Simulation summary

tetragonal Ba4CuAgAu2O8 (space group I4/mmm), 5 GPa; PET-OMat-S (machine-learned potential); cell volume per atom: 17.3 Å^3/atom